DFT results

Crystal	Space group	Case	Functional	Result
BVO4	No. 82	under uniaxial strain of -0.8% in the [110] direction	DFT (PBEsol)	lowest optical-branch frequency at the BZ center (negative for an imaginary mode) 84.52 cm^-1; average ε_∞ 3.562; zero-frequency electronic refractive index (directional average) 1.887
In2ScYN4	No. 47	under uniaxial strain of +1% in the [001] direction	DFT (PBEsol)	lowest optical-branch frequency at the BZ center (negative for an imaginary mode) 102.9 cm^-1
SnGe2TiO8	No. 35	-	PET-MAD-S 1.6 (machine-learned potential)	lowest optical-branch frequency at the BZ center (negative for an imaginary mode) 118.7 cm^-1
LiInO2	R-3m	-	PET-OMAD-S (machine-learned potential)	lowest optical-branch frequency at the BZ center (negative for an imaginary mode) 122.7 cm^-1
Sn2ZnMg2	No. 13	-	PET-OMAD-S (machine-learned potential)	lowest optical-branch frequency at the BZ center (negative for an imaginary mode) 24.73 cm^-1
GeSi3	No. 26	-	DFT (PBEsol)	lowest optical-branch frequency at the BZ center (negative for an imaginary mode) 72.49 cm^-1
Al4TeSe2S	No. 156	-	PBE+D3(BJ)	lowest optical-branch frequency at the BZ center (negative for an imaginary mode) 22.45 cm^-1
Ti2ScYO6	No. 14	-	MACE-MPA-0 (machine-learned potential)	lowest optical-branch frequency at the BZ center (negative for an imaginary mode) -66.68 cm^-1
rhombohedral double perovskite BiBa2SbO6	-	+0.8% equibiaxial strain in (10-10)	MACE-MPA-0 (machine-learned potential)	lowest optical-branch frequency at the BZ center (negative for an imaginary mode) 42.92 cm^-1
GaScN2	No. 166	+1% equibiaxial strain in (0001)	DFT (PBE)	lowest optical-branch frequency at the BZ center (negative for an imaginary mode) 120.6 cm^-1; average ε_∞ 9.199
TiN	-	under uniaxial strain of +1.5% in the [001] direction	DFT (PBE)	lowest optical-branch frequency at the BZ center (negative for an imaginary mode) 460.4 cm^-1
Li3Sb	No. 225	-2.4% equibiaxial strain in (111)	DFT (PBE)	lowest optical-branch frequency at the BZ center (negative for an imaginary mode) 172.2 cm^-1; average ε_∞ 10.10; zero-frequency electronic refractive index (directional average) 3.177
Fe2Mn	No. 164	-1.5% equibiaxial strain in (0001)	r2SCAN meta-GGA	lowest optical-branch frequency at the BZ center (negative for an imaginary mode) 157.6 cm^-1
CaHBr	No. 129	-1% equibiaxial strain in (001)	r²SCAN+D3(BJ)	lowest optical-branch frequency at the BZ center (negative for an imaginary mode) 82.31 cm^-1
BiSbSe3	-	2D form	MACE-MPA-0 (machine-learned potential)	lowest optical-branch frequency at the BZ center (negative for an imaginary mode) 44.25 cm^-1
θ-TaN	-	under uniaxial strain of +1.2% in the [0001] direction	DFT (PBEsol)	lowest optical-branch frequency at the BZ center (negative for an imaginary mode) 519.0 cm^-1
tetragonal ZrOS	P4/nmm	-1% biaxial strain in the (001) plane	DFT (PBE)	lowest optical-branch frequency at the BZ center (negative for an imaginary mode) 163.4 cm^-1
Mg2TiGeO6	R3	-	SevenNet-l3i5+D3(BJ) (machine-learned potential)	lowest optical-branch frequency at the BZ center (negative for an imaginary mode) 187.0 cm^-1
Ca2F3Cl	R3m	-	DFT (PBEsol)	lowest optical-branch frequency at the BZ center (negative for an imaginary mode) 96.49 cm^-1; average ε_∞ 2.538; zero-frequency electronic refractive index (directional average) 1.593; n_e − n_o -0.016
Ta2ZrHfO8	No. 21	-	CHGNet 0.3.0 (machine-learned potential)	lowest optical-branch frequency at the BZ center (negative for an imaginary mode) 52.10 cm^-1
BAs	No. 187	-	DFT-LDA	lowest optical-branch frequency at the BZ center (negative for an imaginary mode) -36.76 cm^-1
h-MgO	No. 194	under 8 GPa pressure	SevenNet-0 (machine-learned potential)	lowest optical-branch frequency at the BZ center (negative for an imaginary mode) 278.9 cm^-1
SnSiC2	No. 186	lattice parameters set to PbSiC2 values	PET-OMat-S+D3(BJ) (machine-learned potential)	lowest optical-branch frequency at the BZ center (negative for an imaginary mode) 84.43 cm^-1
Al2PAs	No. 115	+3.6% [100]/[001] shear strain	PET-MAD-S 1.6 (machine-learned potential)	lowest optical-branch frequency at the BZ center (negative for an imaginary mode) 128.3 cm^-1